Crystal  Symmetry  System  Method  Remark  Result
Ru  P6_3/mmc  -  r2SCAN meta-GGA  -  lattice parameter along the a axis 2.704 Å; cell length c 4.260 Å
amorphous In-Ga-Zn oxide (In:Ga:Zn = 2:2:1)  -  In atom (neighbours O at 2.09, 2.10 and 2.17 Å; H at 1.75 Å; nearest metal In at 3.42 Å; 1.75 Å from the defect) at interstitial H (charge -1; as H on metal; nearest metals In at 1.7 Å, In at 3.1 Å, In at 3.2 Å, Ga at 3.4 Å and Ga at 3.5 Å)  r2SCAN meta-GGA  such values missed their lab check, which had only other elements; a learned potential made the glass; usually not the lowest form at this charge; includes a lasting rearrangement of the glass  ¹¹⁵In quadrupole coupling C_Q (eQV_zz/h) -331 MHz; EFG asymmetry parameter η 0.82
elementary step MoO2I2* + * → MoO2I* + I* on Mo3Si(110) with Si termination  -  -  RPBE//rev-vdW-DF2  this method puts whole depositions too far uphill  reaction energy E_rxn, non-interacting separate adsorbates -0.23 eV
non-crystalline SiCN hydrogenated to 39 at.% H (cell formula Si36N22C28H54)  -  reaction Si-C + H2S → Si-SH + H-C of one molecule with one Si-C bond, at one 1.89 Å bond picked for a low transition state and for a low product, with the attacked Si bonded to 1 H, 1 N and 2 C, and the leaving C to 1 H and 3 Si at angles of 90°, 110° and 146° to the bond  r2SCAN+rVV10  the glass is a bond-switching model  ZPE correction to the energy of the reactant complex (relative to the isolated molecule and pristine glass) 0.04 eV; ZPVE contribution to the reaction energy ΔEr (w.r.t. the gas-phase reactant and guest-free glass) 0.14 eV
pristine Mo(110)  -  N atom (in C6H18HfN3; bonded to 2 C and Hf) of the adsorbed product of the step Hf(NMe2)4 → Hf(NMe2)3* + NMe2*, coverage 0.89 per nm²  r2SCAN ΔSCF on r2SCAN+rVV10 geometries  not checked against measurements; the product may have lower forms; the hole is probably overscreened in this small cell; a charge-transfer final state, so the main line may lie higher  vacuum-referenced N 1s binding-energy shift (work function of the adsorbate-free surface added) vs. N bonded to 2 C and Hf in gas-phase tetrakis(dimethylamino)hafnium -0.12 eV; final-state (screening) part of the N 1s shift (relative to N bonded to 2 C and Hf in gaseous Hf(NMe2)4, after adding the adsorbate-free surface's work function) -1.72 eV
CoSi2  Fm-3m  glide by [100] on the (001) slip plane, between atomic planes 1.37 Å apart, under 3% tensile strain along the plane's normal, counting the work against that constant stress  RPBE on r2SCAN geometries  not checked against measurements  unstable stacking fault energy γ_usf with relaxation only normal to the slip plane 1466 mJ/m²
excess carbon atom in a-Ru50Ta50  -  mean over cells, no tunneling  r2SCAN + harmonic transition-state theory  not checked against measurements; for H in metallic glasses such barriers are mostly above the measured ones; a learned potential made the glass; may be off by several orders of magnitude  log₁₀(D/m² s⁻¹) at 25 °C -39.1; log₁₀(D/m² s⁻¹) at 100 °C -32.5; log₁₀(D/m² s⁻¹) at 400 °C -20.9
solid Ti(C5H5)(NMe2)2Cl  -  molecular crystal, space group P21/c, 4 formula units per primitive cell  r2SCAN-D4//rev-vdW-DF2  the same calculation in rev-vdW-DF2 missed its lab check on differences between like compounds  static-lattice sublimation energy 88.4 kJ/mol; latent heat of sublimation at 298 K 83.5 kJ/mol; D4 vdW part of the vibrationless sublimation energy 50.9 kJ/mol
gaseous Sc(OMe)2⁺  -  singlet, cation of: dimethoxoscandium  ωB97X-D3(BJ)  -  zero-point energy 2.295 eV
dissociative electron ionisation of an isolated SnH3 molecule giving neutral SnH2, H⁺ and 2 outgoing electrons  -  -  CCSD(T)//ωB97X-D3(BJ)  not checked against measurements  0 K thermochemical threshold energy 15.61 eV
gas-phase dissociation Cu(nacnac)(NH3) → Cu(nacnac) + NH3  -  nacnac: N,N'-dimethyl-2,4-pentanediiminato  ωB97M-V//ωB97X-D3(BJ)  not checked against measurements  bond dissociation energy D_0 0.73 eV
InGaZnO4 in the amorphous state  -  O atom (bonded to 2 In and 2 Zn; 3.19 Å from the defect) at an O vacancy holding one H (charge -1; as H on metal; the missing O was bonded to 2 In and 2 Zn; nearest metals In at 2.0 Å, Zn at 2.0 Å, In at 2.5 Å, Zn at 2.8 Å and Ga at 3.6 Å)  LAK on r2SCAN geometries  such values missed their lab check; a learned potential made the glass; it may ionize in a larger cell; metals trap two of the electrons, and in HSE06 such forms are almost never as stable as charge +1  NQCC C_Q for ¹⁷O -3.02 MHz
p(2×2)-O/Ir(111) (0.25 ML, fcc hollow)  -  C atom (in CH3In; bonded to 3 H and In) of reacted InMe3 (split into CH3In (on Ir) and 2 × CH3 (on Ir)), coverage 0.98 per nm²  r2SCAN on r2SCAN+rVV10 geometries  other products may be lower  ground-state QTAIM charge of C -0.43 e; Bader atomic charge q(C) in the core-hole final state, hole charge counted -1.20 e; Bader electron gain ΔN of the adsorbate in response to core ionization (overestimates the transferred charge) 0.80
gas-phase DEA channel SnF(OH) + e⁻ → SnF + OH⁻  -  -  r2SCAN-D4//ωB97X-D3(BJ)  not checked against measurements  0 K thermochemical threshold energy 2.46 eV
the gas-phase dissociation W(C2Me2)(CO)4 → W(C2Me2)(CO)3 + CO  -  C2Me2: 2-butyne  ωB97M-V//ωB97X-D3(BJ)  not checked against measurements  bond dissociation energy D_0 1.82 eV
hydroxyl-terminated hexagonal La2O3(0001) with a surface OH density of 10.0 nm⁻²  -  Cl atom (in Cl3Hf; bonded to Hf) of the adsorbed product of the step O-H* + HfCl4 → O-HfCl3* + HCl, coverage 0.83 per nm²  HSE06 ΔSCF on r2SCAN+rVV10 geometries  not checked against measurements; one of several forms of this termination; the surface is metastable, as it has a lower form; the product may have lower forms; a little less sure, as it converged slowly  Cl 2p3/2 binding energy shift relative to Cl bonded to Hf in gas-phase HfCl4 -4.16 eV
Zr-substituted wurtzite AlN (cation-site fraction 6.25%) with compensating cation vacancies (cation-site fraction 2.08%)  -  (0001) film at -2% biaxial strain, one quasi-random Al44Zr3N48 cell  r2SCAN+rVV10  -  mean Z* of Al normal to the c axis 2.56 e; mean transverse (Born) effective charge Z*T of Al for displacement and polarization along c 2.71 e; mean Z* of Zr normal to the c axis 3.75 e; mean transverse (Born) effective charge Z*T of Zr for displacement and polarization along c 4.18 e; mean Z* of N normal to the c axis -2.58 e; mean transverse (Born) effective charge Z*T of N for displacement and polarization along c -2.74 e
the reaction Al(N(CH3)2)2* + RhCl3* → Al(N(CH3)2)2Cl* + RhCl2* on Al/Rh-terminated RhAl(110)  -  -  r2SCAN+rVV10//rev-vdW-DF2  the same calculation in rev-vdW-DF2 missed its lab check; the path may rise further; only an estimate, as no saddle converged  activation energy Ea (reference: reactants adsorbed separately) 0.35 eV
Al7BN8  Cm  Sb substitutional on Al (Sb_{Al}), an ordered alloy, on the 4b site with 4 N neighbours at a mean 1.90 Å, with the pure elements as reservoirs  HSE06 hybrid DFT  not checked against measurements  defect formation energy at the valence band maximum (q = -3) 20.30 eV
orthorhombic (Pca2_1) Hf0.5Zr0.5O2(111) ferroelectric capacitor with Ru(0001) electrodes at zero bias  -  6 cation planes thick, ordered alloy, at +1% biaxial strain, hcp Ru strained to fit the film, abrupt single-domain model, polarization counted from cubic fluorite  RPBE on r2SCAN+rVV10 geometries  the same calculation in HSE06 missed its lab check  electron SBH at the interface on the tail side of the polarization vector 1.63 eV; n-type Schottky barrier with polarisation pointing towards the interface 1.81 eV; Φp (P pointing away from the interface) 2.47 eV; depth of the valence-band maximum below the electrode Fermi level (P toward the interface) 2.29 eV
NiAl(110) with 4.3 chlorine atoms per square nanometre on the terrace  -  etch step *NiCl + *Cl → NiCl2(g) (the Ni is an adatom, and takes Cl from the terrace), 0.92 nm² cell  RPBE//r2SCAN+rVV10  not checked against measurements; the open-shell product is less sure  ΔE_rxn (to separated products) 1.63 eV; product desorption energy, starting from its lowest-energy adsorption mode found 1.86 eV
gas-phase dissociative electron attachment e⁻ + Ni(MeCp)(allyl) → Ni(MeCp) + allyl⁻  -  -  r2SCAN-D4//ωB97X-D3(BJ)  not checked against measurements  0 K thermochemical threshold energy 3.24 eV
α-Si3N4  P31c  B on N's site, on the 2a site with 3 Si neighbours at a mean 1.73 Å  r2SCAN with HSE06 band edges  the host's gap may be too narrow  (0/+1) thermodynamic transition level above the valence band edge 0.75 eV; (0/+1) thermodynamic transition level below the conduction band edge 5.38 eV; (-1/0) thermodynamic transition level above the valence band edge 3.92 eV; (-1/0) thermodynamic transition level below the conduction band edge 2.21 eV; (-2/-1) thermodynamic transition level above the valence band edge 5.03 eV; (-2/-1) thermodynamic transition level below the conduction band edge 1.10 eV
bond-breaking step that turns adsorbed CH3NCH2CHN(CH2)CH3 into adsorbed CH3N(CH2)CHCHNCH3 plus hydrogen adatom on Co/Si-terminated CoSi(100)  -  -  rev-vdW-DF2  this method missed its lab check  activation barrier relative to the adsorbed reactant 1.04 eV
ScAuAl  P-62c  r2SCAN structure  LAK + Boltzmann transport with a constant mean free path  the same calculation in r2SCAN missed its lab check; so anisotropic that a polycrystal's value can lie far from the mean  normal Hall coefficient at 295 K (low field along a, negative for n-type conduction) 4.72 ×10⁻¹⁰ m³/C; low-field ordinary Hall coefficient RH at 295 K for B ∥ c 25.3 ×10⁻¹⁰ m³/C; ordinary ⟨RH⟩ (295 K, B → 0, orientation average) 11.6 ×10⁻¹⁰ m³/C
dissociative electron attachment to gas-phase AlH3(py) yielding AlH3⁻ and pyridine  -  py: pyridine  ωB97M-V//ωB97X-D3(BJ)  not checked against measurements  0 K thermochemical threshold energy 0.98 eV
excess fluorine atom in a-W2N  -  mean over cells, most stable site half filled in equilibrium with ideal F2 gas  PBEsol on rescaled r2SCAN geometries  not checked against measurements; the glass itself settled at a site, which makes this unsure; a most stable site has a host atom moved to another place, and a lower one may have been missed; a cell of the glass isn't fully settled; a learned potential made the glass  log₁₀(p/bar) of the gas at 25 °C -85.7; log₁₀(p/bar) of the gas at 100 °C -66.8; log₁₀(p/bar) of the gas at 400 °C -33.4
the reaction cyclo[CH2CH2CH2CH2CH2CH2]* → cyclo[CH2CH2CH2CH2CH2CH]* + H* on Al-terminated RuAl(100)  -  -  harmonic transition-state theory on RPBE//rev-vdW-DF2  -  log10 of the reverse rate constant in s⁻¹ at 300 °C, per site at unit coverages 0.4; log10 of the reaction probability per incident gas molecule at 300 °C -18.0
an isolated pair of neutral Br and Pb atoms  -  lowest electronic state found, relative to the separate atoms  scalar-relativistic r2SCAN  not checked against measurements  interaction energy at a separation of 0.8 Å 655.9 eV; interaction energy at a separation of 0.9 Å 404.8 eV; interaction energy at a separation of 1 Å 254.2 eV
the gas-phase dissociation GaF(OH)2⁻ → Ga(OH)2 + F⁻  -  -  ωB97M-V//ωB97X-D3(BJ)  not checked against measurements  energy of dissociation at 0 K 2.91 eV
α-cristobalite SiO2(101) slab with single (Q3) silanols at a coverage of 4.9 nm⁻²  -  Cl atom (in Cl2HMoOS; bonded to Mo; one of 2 alike) of the adsorbed product of the step O-MoOCl3* + H2S → O-MoOCl2(SH)* + HCl (earlier: MoOCl4 binds at O-H and loses Cl as HCl), coverage 0.61 per nm²  r2SCAN+rVV10  the product may have lower forms  r(Cl-Mo) 2.31 Å; height above the topmost non-hydrogen atom of the adsorbate-free surface 3.1 Å
gaseous Mo(O2CH)2  -  name: bis(formato)molybdenum  ωB97M-V//ωB97X-D3(BJ)  -  GS spin multiplicity 5